Calculated properties

When In3GaSe4 in Cmmm (+3% uniaxial strain along [001]) is calculated with LDA, the calculated VBM–CBM gap is 0.00 eV.